MnZn3 in No. 194, double counting: fixed, bands: r2scan, kelvin: 600
functional: r2SCAN+DMFT at 600 K with a fixed double counting
resistivity's change with a tenth of the assumed scattering rate: 1 %
paramagnet's power factor at 600 K by DMFT: 0.0 μW/(cm K²)
paramagnet's electronic thermal conductivity at 600 K by DMFT: 7.7 W/(m K)

ScCo2Sn in No. 225, double counting: fixed, bands: r2scan, kelvin: 600
functional: r2SCAN+DMFT at 600 K with a fixed double counting
resistivity's change with a tenth of the assumed scattering rate: 52 %

Sr3MnV2O8 in No. 26, double counting: following, bands: pbesol, kelvin: 600
functional: PBEsol+DMFT at 600 K
resistivity's change with a tenth of the assumed scattering rate: 66 %

Co5Ga8 in I41/a, double counting: fixed, bands: r2scan, kelvin: 600
functional: r2SCAN+DMFT at 600 K with a fixed double counting
resistivity's change with a tenth of the assumed scattering rate: 84 %

V3O4 in No. 214, double counting: following, bands: r2scan, kelvin: 600
functional: r2SCAN+DMFT at 600 K
resistivity's change with a tenth of the assumed scattering rate: 5 %
paramagnet's power factor at 600 K by DMFT: 2.2 μW/(cm K²)
paramagnet's electronic thermal conductivity at 600 K by DMFT: 2.9 W/(m K)

full-Heusler Co2FeGa
functional: r2SCAN+DMFT at 600 K with a fixed double counting
resistivity's change with a tenth of the assumed scattering rate: 8 %
paramagnet's power factor at 600 K by DMFT: 1.6 μW/(cm K²)
paramagnet's electronic thermal conductivity at 600 K by DMFT: 9.0 W/(m K)

BaSrCrWO6 in No. 216, double counting: following, bands: r2scan, kelvin: 600
functional: r2SCAN+DMFT at 600 K
resistivity's change with a tenth of the assumed scattering rate: 15 %
paramagnet's power factor at 600 K by DMFT: 0.4 μW/(cm K²)
paramagnet's electronic thermal conductivity at 600 K by DMFT: 3.6 W/(m K)

CoPt8 in No. 139, double counting: fixed, bands: r2scan, kelvin: 600
functional: r2SCAN+DMFT at 600 K with a fixed double counting
resistivity's change with a tenth of the assumed scattering rate: 57 %